Calculations on interstitial O in 3C-SiC (F-43m) (neutral, 1e20 defects/cm³) with r2SCAN + T-matrix and Boltzmann transport (remark: this method missed its lab check; rough, as an atom is too loosely held to be harmonic) yield a ⟨τph-def⁻¹⟩ at 2 THz of 0.35 ns⁻¹, a ⟨τph-def⁻¹⟩ at 3 THz of 1.1 ns⁻¹, a ⟨τph-def⁻¹⟩ at 4 THz of 4.6 ns⁻¹, a ⟨τph-def⁻¹⟩ at 6 THz of 91 ns⁻¹, a ⟨τph-def⁻¹⟩ at 8 THz of 94 ns⁻¹ and a ⟨τph-def⁻¹⟩ at 12 THz of 61 ns⁻¹.
With PBEsol (partly with r2SCAN force constants) + T-matrix and Boltzmann transport, we obtain for interstitial Zn in zinc-blende GaAs (F-43m) (q = +2, defect density 1×10²⁰ cm⁻³, without phonon-carrier scattering) (remark: the same calculation in r2SCAN missed its lab check on dopants that give free carriers; the defect's scattering is probably a little low) a ⟨τph-def⁻¹⟩ at 0.5 THz of 0.031 ns⁻¹, a ⟨τph-def⁻¹⟩ at 1 THz of 1.2 ns⁻¹, a ⟨τph-def⁻¹⟩ at 1.5 THz of 75 ns⁻¹, a ⟨τph-def⁻¹⟩ at 2 THz of 71 ns⁻¹, a ⟨τph-def⁻¹⟩ at 3 THz of 45 ns⁻¹ and a ⟨τph-def⁻¹⟩ at 4 THz of 48 ns⁻¹.
With PBEsol (partly with r2SCAN force constants) + T-matrix and Boltzmann transport, we obtain for a Cr dopant on a Zn site in ZnInGaO4 (R3m) (ordered structure, charge state +2, 2 unpaired electrons, free-carrier scattering neglected, defect concentration 1 × 10²⁰ cm⁻³) (remark: the same calculation in r2SCAN missed its lab check on dopants that give free carriers; the defect's scattering is probably a little low; leaves out scattering by the defect's spin or reorientation; the real, disordered material conducts heat much less well) a ⟨τph-def⁻¹⟩ at 0.5 THz of 0.026 ns⁻¹, a ⟨τph-def⁻¹⟩ at 1 THz of 0.43 ns⁻¹, a ⟨τph-def⁻¹⟩ at 1.5 THz of 2.9 ns⁻¹, a ⟨τph-def⁻¹⟩ at 2 THz of 24 ns⁻¹, a ⟨τph-def⁻¹⟩ at 3 THz of 37 ns⁻¹ and a ⟨τph-def⁻¹⟩ at 4 THz of 65 ns⁻¹.
Calculations on interstitial Li in alpha-Ga2O3 (R-3c) (charge +1, no free-carrier scattering, 1e20 defects/cm³) with PBEsol (partly with r2SCAN force constants) + T-matrix and Boltzmann transport (remark: the same calculation in r2SCAN missed its lab check on dopants that give free carriers; the defect's scattering is probably a little low) yield a ⟨τph-def⁻¹⟩ at 1.5 THz of 0.68 ns⁻¹, a ⟨τph-def⁻¹⟩ at 2 THz of 2.2 ns⁻¹, a ⟨τph-def⁻¹⟩ at 3 THz of 19 ns⁻¹, a ⟨τph-def⁻¹⟩ at 4 THz of 60 ns⁻¹, a ⟨τph-def⁻¹⟩ at 6 THz of 60 ns⁻¹ and a ⟨τph-def⁻¹⟩ at 8 THz of 110 ns⁻¹.